Cr₈Ta₃Ti [R3m] / r2SCAN / absorption of a small sphere in water (400 to 700 nm): 8.1 μm²/μm³ / absorption of a small sphere in water (700 to 1350 nm): 2.3 μm²/μm³
Au₃Ba₆Sn [P2₁/m] / r2SCAN / mean Bader charge (Ba): 1.11 e / mean Bader charge (Au): -1.56 e / mean Bader charge (Sn): -2.00 e
FHfO₄V [C2/m] / r2SCAN / formation energy: -3.2 eV per atom
CuSn₂V [P4/nmm] / r2SCAN / states at the Fermi level per eV per atom of its element (V 3d): 1.05 / states at the Fermi level per eV per atom of its element (Cu 3d): 0.086 / states at the Fermi level per eV per atom of its element (Sn 5s): 0.053 / states at the Fermi level per eV per atom of its element (Sn 5p): 0.25
C₂₀H₁₆MnN₆O₁₀ [P1̄] / r2SCAN+rVV10 / net magnetic moment: 0.1 μB per atom
Sc2AsO [R-3m] / r2SCAN / nearest neighbours (Sc–O): 2.37 Å / nearest neighbours (Sc–As): 2.62 Å
Ca2Pd3Ga4 [Cmce] / r2SCAN / reflectance (450 nm): 54 % / reflectance (550 nm): 64 % / reflectance (633 nm): 70 % / reflectance (650 nm): 70 %
SmTlZn [P6₃/mmc] / r2SCAN / electrons per atom (filled shells, Tl 6p): 2.9 / band centre from the Fermi level (filled shells, Tl 6p): -2.00 eV
BaGa₂S₆Si [P1] / r2SCAN / hole mass (at 21° from [111]): 1.1 m_e / hole mass (at 16° from [10−1]): 3.5 m_e / hole mass (at 20° from [1−11]): 4.2 m_e
Sc5Hf2Zr4 [C2/m] / r2SCAN / permittivity at 633 nm (ε1): 2.4 / permittivity at 633 nm (ε2): 21
CaSnSb [P4/nmm] / r2SCAN+rVV10 / states at the Fermi level per eV per atom of its element (Ca 3d): 0.11 / states at the Fermi level per eV per atom of its element (Sn 5s): 0.047 / states at the Fermi level per eV per atom of its element (Sn 5p): 0.31 / states at the Fermi level per eV per atom of its element (Sb 5s): 0.003 / states at the Fermi level per eV per atom of its element (Sb 5p): 0.32
Sr3Th2HfP6 [C2/m] / r2SCAN+rVV10 / hole mass (along a): 0.40 m_e / hole mass (along b): 0.40 m_e / hole mass (normal to the ab plane): 0.76 m_e
Au₃Cu₃Zn₂ [Immm] / r2SCAN / mean Bader charge (Cu): 0.26 e / mean Bader charge (Au): -0.54 e / mean Bader charge (Zn): 0.42 e
GaMg₄Sc₅ [P4/mmm] / r2SCAN / electrons per atom (filled shells, Sc 3d): 2.0 / band centre from the Fermi level (filled shells, Sc 3d): -1.03 eV / electrons per atom (filled shells, Ga 4s): 1.3 / band centre from the Fermi level (filled shells, Ga 4s): -6.42 eV / electrons per atom (filled shells, Ga 4p): 2.7 / band centre from the Fermi level (filled shells, Ga 4p): -2.23 eV
Bi₂SbTe₃Y₆ [C2/m] / r2SCAN+rVV10 / elastic constant (C11): 147 GPa / elastic constant (C12): 19.8 GPa / elastic constant (C13): 23.8 GPa / elastic constant (C22): 112 GPa / elastic constant (C23): 62.6 GPa / elastic constant (C33): 106 GPa
N₅TbY₄ [I4/mmm] / HSE06 (remark: 4f levels left out) / computed least direct gap: 1.13 eV
Cl₆NpPbRb [P3̄1c] / HSE06 / computed least direct gap: 3.79 eV
MgFeV(P2O7)2 [P1] / r2SCAN+U / magnetisation: 0.14 T
LiGeSbSe3 [P3m1] / r2SCAN / field gradient Vzz (Li): 0.012 ×10²¹ V/m² / field gradient's asymmetry (Li): 0.00 / quadrupole coupling size (Li): 0.012 MHz / highest NQR line (Li): 0.006 MHz / field gradient Vzz (Ge): -0.95 ×10²¹ V/m² / field gradient's asymmetry (Ge): 0.00
Al₃BaRu [Pm3̄m] / r2SCAN / unscreened plasma energy of free electrons: 3.02 eV / lowest plasmon: 12.66 eV / sunlight absorbed by an opaque piece: 61 % / daylight through a 10 nm film: 30 % / mean interband ε2 from 800 to 2500 nm: 6.3
barium pyroborate (Ba₂B₂O₅) [Immm] / r2SCAN / volume: 18 Å³ per atom
As₄Ba₅Cd₂O₂ [C2/m] / r2SCAN + spin-orbit coupling / valence spin splitting: 0.00 meV / valence spin splitting coefficient α: 0.00 eV Å / conduction spin splitting: 0.00 meV / conduction spin splitting coefficient α: 0.00 eV Å
As₆Pa₂PuSr₃ [C2/m] / HSE06 / computed band gap: 0.0 eV
ClHILa [P6₃mc] / r2SCAN+rVV10 / quadrupole coupling size (H): 0.026 MHz / highest NQR line (H): 0.019 MHz / field gradient Vzz (I): 6.59 ×10²¹ V/m² / field gradient's asymmetry (I): 0.00 / quadrupole coupling size (I): 110 MHz / highest NQR line (I): 32.9 MHz